Task: estimate the r2SCAN+rVV10 result for the band of the O-H stretch of weakly hydrogen-bonded OH bonded to Ga (one mode per cell) at the reacting site before the step O-H* + MoO2Cl2 → O-MoO2Cl* + HCl on amorphous InGaZnO4 surface model (OH coverage = 6.9 nm⁻²) (computational cell 1.2 nm² in area) (remark: not checked against measurements; one small patch, and a learned potential made the glass).
Answer: infrared intensity I_⊥ (per cell, field perpendicular to the surface plane) 0.9 km/mol

Task: estimate the PBEsol result for the band of the scissor of NH2 bonded to Si (3 modes per cell) at the reacting site after the step N-H* + Hf(NEtMe)4 → N-Hf(NEtMe)3* + HNEtMe on β-Si3N4(0001) with 6.0 NH2 and 6.0 NH per nm² (1.5 nm² cell) (remark: not checked against measurements; the product may have lower forms; rough, from few k-points).
Answer: IR intensity per cell summed over both in-plane directions 45 km/mol

Task: estimate the rev-vdW-DF2 result for the band of the bend of CH bonded to two C and Hf (mixed with the C-C stretch of CH bonded to two C and Hf; umbrella of CH3 bonded to N; the highest in wavenumber of 6 such; 3 modes per cell) at the reacting site before the step O-Hf(C5H5)(NMe2)(OH)* + H2O → O-Hf(C5H5)(OH)2* + HNMe2 (earlier: HfCp(NMe2)3 binds at O-H and loses NMe2 as HNMe2, then H2O replaces the grafted group's NMe2 with OH, releasing HNMe2) on hydroxylated α-cristobalite SiO2(101) (single silanols, 4.9 OH/nm²) (computational cell 1.6 nm² in area) (remark: not checked against measurements).
Answer: infrared intensity I_⊥ (per cell, field perpendicular to the surface plane) 3.6 km/mol

Q: What does PBEsol give for the band of the rock of CH3 bonded to C (mixed with the twist of CH2 bonded to C and Ga; bend of OH bonded to Ga and Hf; 4 modes per cell) at the reacting site after the step O-H* + GaEt3 → O-GaEt2* + C2H6 on hydroxylated (-111)-oriented monoclinic HfO2 surface with 2.3 × 10¹⁴ terminal and 2.3 × 10¹⁴ bridging OH per cm² (computational cell 1.3 nm² in area) (remark: not checked against measurements; the product may have lower forms)?
A: The infrared intensity I_⊥ (per cell, field perpendicular to the surface plane) is 52 km/mol.

Task: estimate the rev-vdW-DF2 result for the band of the rock of CH3 bonded to N (the highest in wavenumber of 3 such; one mode per cell) at the reacting site before the step SiMe3* → SiMe2* + Me* (earlier: SiMe3(NMe2) dissociates at its bond to NMe2) on bare Ru(0001) (1.0 nm² cell) (remark: not checked against measurements).
Answer: infrared intensity I_⊥ (per cell, field perpendicular to the surface plane) 2.0 km/mol

Q: What does rev-vdW-DF2 give for the band of the Sn-B stretch of BH2 bonded to Si and Sn (one mode per cell) at the reacting site after the step BH3(g) → BH2* + H* (at the two atoms of one dimer (bare Si and bare Sn)) on clean, 2×1-reconstructed (001) face of silicon (computational cell 2.4 nm² in area) (remark: not checked against measurements; the product may have lower forms)?
A: The infrared intensity I_⊥ (per cell, field perpendicular to the surface plane) is 0.2 km/mol.

Task: estimate the r2SCAN+rVV10 result for the band of the bend of SiH bonded to three Mo (the higher in wavenumber of 2 such; one mode per cell) at the reacting site before the step Cl* + SiH3* → SiH3Cl (earlier: SiH3Cl dissociates at its bond to Cl) on clean Mo(110) (computational cell 1.1 nm² in area) (remark: not checked against measurements).
Answer: infrared intensity I_⊥ (per cell, field perpendicular to the surface plane) 0.0 km/mol

Task: estimate the PBEsol result for the band of the bend of OH bonded to three La (the higher in wavenumber of 2 such; one mode per cell) at the reacting site before the step O-H* + SiMe3(NMe2) → O-SiMe3* + HNMe2 on hydroxyl-terminated hexagonal La2O3(0001) with a surface OH density of 10.0 nm⁻² (computational cell 1.2 nm² in area) (remark: not checked against measurements; one of several forms of this termination; rough, from few k-points).
Answer: IR intensity per cell summed over both in-plane directions 33 km/mol

Task: estimate the PBEsol result for the band of the skeletal bend at C bonded to As and three C (mixed with the C-As stretch of AsH bonded to Al and C; bend of AsH bonded to Al and C; the higher in wavenumber of 2 such; one mode per cell) at the reacting site after the step AsH2C(CH3)3(g) → AsHC(CH3)3* + H* (at two bonded surface atoms (bare Al and bare As)) on clean (110)-oriented AlAs (computational cell 1.4 nm² in area) (remark: not checked against measurements; the product may have lower forms).
Answer: infrared intensity I_⊥ (per cell, field perpendicular to the surface plane) 0.1 km/mol

Q: What does PBEsol give for the band of the bend of OH bonded to two Al (the 3rd highest in wavenumber of 3 such; 2 modes per cell) at the reacting site before the step Ru(dmbd)(CO)3 → Ru(dmbd)(CO)2* + CO (dmbd = 2,3-dimethylbutadiene) on hydroxyl-terminated α-Al2O3(0001) (15.3 μ-OH/nm²) (computational cell 1.4 nm² in area) (remark: not checked against measurements; less sure, as it couples to atoms that were held; rough, from few k-points)?
A: The IR intensity per cell summed over both in-plane directions is 1200 km/mol.

Q: What does PBEsol give for the band of the antisymmetric deformation of CH3 bonded to Si (mixed with the antisymmetric deformation of CH3 bonded to N; umbrella of CH3 bonded to N; 7 modes per cell) at the reacting site after the step SiMe3(NMe2) → SiMe3* + NMe2* on clean GaAs(110) slab (computational cell 1.4 nm² in area) (remark: not checked against measurements; the product may have lower forms; rough, from few k-points)?
A: The IR intensity per cell summed over both in-plane directions is 120 km/mol.

Task: estimate the rev-vdW-DF2 result for the band of the Ge-H stretch of GeH bonded to three Ge (5 modes per cell) at the reacting site before the step Ge-H* + Hf(NMe2)4 → Ge-Hf(NMe2)3* + HNMe2 on H-terminated Ge(111) (one H per surface Ge atom) (computational cell 1.2 nm² in area) (remark: not checked against measurements).
Answer: infrared intensity I_⊥ (per cell, field perpendicular to the surface plane) 120 km/mol